DFT results

formula; space group; functional; electron-phonon resistivity at 300 K [uOhm cm]
Ca₃Co₄Si₄; I4̄3m; DFT-PBEsol; 71.3
Nb₅Si₃B; P6₃/mcm; DFT (r2SCAN); 39.6
NaOs₂Si₂; I4/mmm; DFT-PBEsol; 18.7
Pt2Ga3; P-3m1; DFT (r2SCAN); 22.3
LiNi₂Sn₃; P6̄m2; DFT (r2SCAN); 12.4
Ce2GeSi3; P-6m2; DFT-PBEsol; 24.3
Ba₂Au₃Zn; P6̄m2; DFT-PBEsol; 47.7
FeSi-type PdAl; -; DFT (r2SCAN); 13.5
K4Cl; P-3m1; DFT-PBEsol; 11.8
Li₃IrPd₂; P6̄m2; DFT (r2SCAN); 5.7
L12 TaIr3; Pm-3m; DFT (r2SCAN); 7.8
Li₂PdGa; F4̄3m; DFT-PBEsol; 8.4